DFT results

## cubic trinickel aluminide (Pm-3m, #221), randomly distributed Ni vacancies, starting from ferromagnetic order, with defects on 4% of nickel positions, or 2.9 out of 100 sites in the crystal
PBEsol results
typical Al–Al nearest-neighbor distance: 3.48 Å
typical interatomic distance from aluminum to the closest nickel atom: 2.46 Å
typical Ni–Ni nearest-neighbor distance: 2.47 Å

## hexagonal Sc2Al (P63/mmc, #194), randomly distributed Al vacancies, c = 5.9/100 per lattice site, or 18% relative to Al sites only
PBEsol results
remark: many defects may have changed form on relaxing
typical Al–Al nearest-neighbor distance: 4.01 Å
typical interatomic distance from aluminum to the closest scandium atom: 2.80 Å
typical Sc–Sc nearest-neighbor distance: 3.03 Å